Computed values

- LaNi3Cu2 (space group Cmmm): PBEsol room-temperature resistivity 17.8 micro-ohm cm
- Y2Ga2AlSb5 (space group R3m): HSE06 calculated E_g^dir 0.901 eV
- MgY2HfO6 (space group R-3): WC (remark: doubtful: it includes the strain energy of another functional's geometry) formation energy -3.47 eV atom⁻¹
- PdS (space group P42/mmc): PBEsol stiffness matrix element C44 12.81 GPa, highest Gamma-point phonon wavenumber of the calculated cell 416.2 1/cm, Poisson's ratio (Hill) 0.418, polycrystalline longitudinal elastic wave velocity v_l 4.777 km/s, transverse wave speed c_T in a polycrystalline solid 1.797 km/s, Debye temperature from elastic constants 230.0 K
- L12 Fe3Pt (space group Pm-3m), -3% biaxial strain in the (111) plane: MACE-MPA-0 (machine-learned potential) lowest zone-centre optic mode frequency (negative when imaginary) 137.0 1/cm
- YCu3B2 (space group P6/mmm): PBEsol formation energy -0.01 eV atom⁻¹
- PtGeS (space group Pca21): HSE06 (remark: doubtful: it includes the strain energy of another functional's geometry) formation energy -0.72 eV atom⁻¹
- hcp Ni (space group P63/mmc), strained +4.5% in shear between [1-100] and [11-20]: r²SCAN total magnetic moment per atom 0.69 μB/atom; vs experiment: unstrained Ni (Fm-3m): saturation moment per atom 0.6 μB (bulk value)
- BeInAlTe2Se2 (space group C2): PBEsol effective mass of electrons 0.18 m_e
- chalcopyrite MgSiAs2, +3% isotropic strain within the (001) plane: PBEsol lowest zone-centre optic mode frequency (negative when imaginary) 74.80 1/cm
- InGa3P2Sb2 (space group R3m): LAK (remark: doubtful: it includes the strain energy of another functional's geometry) formation energy -0.27 eV atom⁻¹
- BiGa3Se6 (space group Pm): HSE06+D3(BJ) calculated band gap 0.49 eV
- MgZn3TeSe3 (space group Pm): PBEsol (remark: doubtful) static ε_r 10.0
- HfPtSi (space group P63mc): HSE06 density of states within about 0.2 eV of the Fermi energy 0.168 states/eV per atom
- Sn2PbSi (space group R3m): PBEsol density of states within about 0.2 eV of the Fermi energy 0.166 states/eV per atom, G_VRH 18.80 GPa, VRH Young's modulus 49.48 GPa, stiffness matrix element C11 71.61 GPa, stiffness matrix element C12 29.65 GPa, stiffness matrix element C13 30.98 GPa
- rock-salt YN, +1.5% uniaxial strain parallel to [001]: optB88-vdW lowest zone-centre optic mode frequency (negative when imaginary) 121.8 1/cm
- MgS2 (space group Pa-3), -2% isotropic strain within the (001) plane: r²SCAN strain energy E_s 7.265 meV per atom, mean in-plane stress (negative in compression) -3.125 GPa
- GeSn2C3 (space group P3m1): r²SCAN orientationally averaged effective hole mass (harmonic average) 0.310 m_e
- SrLa2TiO6 (space group R-3): r²SCAN calculated E_g^dir 3.713 eV
- Re2CoSn3 (space group Cmmm), on the lattice of Mn2CoSn3: PBEsol+SOC (remark: doubtful: the result may owe much to the strain of another method's geometry) total magnetic moment per atom 0.15 μB/atom
- Ca2HfZrO6 (space group C2/m): HSE06 V/N 12.6 Å³ per atom
- Sr2Y (space group I4/mmm): HSE06 calculated band gap 0.00 eV
- K2NbRuO6 (space group Fm-3m): SCAN density of states within about 0.2 eV of the Fermi energy 0.545 states/eV per atom
- Mg2Zn3O5 (space group I-4m2): PBEsol V/N 11.9 Å³ per atom
- InAl5P6 (space group C222): LAK calculated E_g^dir 2.396 eV
- CdGeN2 (space group I-42d), +1.6% biaxial strain in the (001) plane, other dimensions held: HSE06 calculated E_g^dir 1.836 eV
- Co2CuSn (space group P4/mmm): PBEsol calculated band gap 0.00 eV
- TaReMoP3 (space group Cm): PET-MAD-S 1.6 (machine-learned potential) V/N 14.7 Å³ per atom
- MoNbCN (space group P21/m): PET-OMat-S (machine-learned potential) lowest zone-centre optic mode frequency (negative when imaginary) 109.1 1/cm
- Ti2Mn3Fe (space group R-3m): PBEsol+DMFT largest lasting magnetic moment of any d shell in the paramagnetic regime 0.521 Bohr magnetons, maximum equal-time d-shell moment 2.051 Bohr magnetons, quasiparticle mass renormalization 1.549
- COS (space group R3m), pressurized to 1.5 GPa: r2SCAN+D3(BJ) V/N 18.1 Å³ per atom
- HfZrTa2Ge2 (space group I4mm), -1% uniaxial strain along [110]: MACE-MPA-0 (machine-learned potential) strain energy E_s 1.803 meV per atom, uniaxial normal stress (compression negative) -3.141 GPa